crystal & symmetry & case & method & remark & result \\
\hline
In₄Al₂N₅As & Cm & Si at the Al position (SiAl) (4-fold site), 1 in every 6 substituted & r2SCAN & - & average DOS within approximately ±0.4 eV of the Fermi level 0.098 states/eV per atom \\
Ni₅Sn & R32 & Co at the Ni position (CoNi) (next to 9 Ni and 3 Sn), 1 in every 20 substituted & PBEsol & doubtful: the average over energy may be far from the value at the Fermi level itself, and can even change the other way & average DOS within approximately ±0.4 eV of the Fermi level 1.470 states/eV per atom \\
TaSnS₃Se & P3m1 & - & HSE06+D3(BJ) & - & average DOS within approximately ±0.4 eV of the Fermi level 0.212 states/eV per atom \\
Zr3InC & Cmcm & - & WC & - & average DOS within approximately ±0.4 eV of the Fermi level 0.691 states/eV per atom \\
Sn₂Ge₃C & Cm & - & AM05 & - & average DOS within approximately ±0.4 eV of the Fermi level 0.160 states/eV per atom \\
La₂Zn₆SiGe & Amm2 & - & r2SCAN & - & average DOS within approximately ±0.4 eV of the Fermi level 0.264 states/eV per atom; Hill shear modulus 56.60 GPa; VRH-averaged elastic modulus E 138.4 GPa; enthalpy of mixing ΔH_mix from the I4mm end members LaZn₃Si and LaZn₃Ge -0.052 meV/atom; polycrystalline Poisson's ratio ν (Hill average) 0.222; longitudinal wave speed cL in a polycrystal 4.851 km s⁻¹ \\
V₅Al & Cmmm & - & HSEsol & - & average DOS within approximately ±0.4 eV of the Fermi level 0.591 states/eV per atom; Hill shear modulus 69.94 GPa; VRH-averaged elastic modulus E 187.5 GPa; polycrystalline Poisson's ratio ν (Hill average) 0.341; longitudinal wave speed cL in a polycrystal 6.972 km s⁻¹; isotropic aggregate VS 3.428 km s⁻¹ \\
CaZn₂GaAl & I4̄m2 & - & r2SCAN & - & average DOS within approximately ±0.4 eV of the Fermi level 0.325 states/eV per atom \\
CoPdNi2Si4 & Pm & Pt substituting for Ni (6-fold site), 25% Pt & HSE06 & - & average DOS within approximately ±0.4 eV of the Fermi level 0.192 states/eV per atom \\
Rh₂Pd₁₃ & P1̄ & - & PBEsol & - & average DOS within approximately ±0.4 eV of the Fermi level 1.694 states/eV per atom; spin polarization near the Fermi level -1.14 %; maximum site-projected spin moment 0.128 μB \\
orthorhombic SrCuO₂ & - & Rb at the Sr position (RbSr), 1 in every 8 substituted & PBEsol & - & average DOS within approximately ±0.4 eV of the Fermi level 0.168 states/eV per atom \\
TiAuAl & I4mm & In at the Al position (InAl), 1 in every 9 substituted & AM05 & - & average DOS within approximately ±0.4 eV of the Fermi level 0.665 states/eV per atom \\